Computed values

## Al4As2O9 (Pbam), holes
r2SCAN+SOC results
Seebeck coefficient at 300 K (doping 1e+18 per cm³): 739 μV/K
Seebeck coefficient at 300 K (doping 1e+19 per cm³): 540 μV/K
Seebeck coefficient at 300 K (doping 1e+20 per cm³): 343 μV/K
Seebeck coefficient at 300 K (doping 1e+21 per cm³): 155 μV/K

## BaMg2Sb2 (P-3m1), holes
r2SCAN+SOC results
remark: The undoped crystal's own electrons and holes change the coefficient by 10 μV/K or more up to 10¹⁸ per cm³ at 900 K, and the second set's often at heavier doping and lower temperature too. Those values hang on the gap, and on giving electrons and holes the same relaxation time. r2SCAN usually makes a gap too narrow. HSE06 gives these bands a gap of 1.14 eV
Seebeck coefficient at 300 K (doping 1e+18 per cm³): 425 μV/K
Seebeck coefficient at 300 K (doping 1e+19 per cm³): 240 μV/K
Seebeck coefficient at 300 K (doping 1e+20 per cm³): 94 μV/K
Seebeck coefficient at 300 K (doping 1e+21 per cm³): 30 μV/K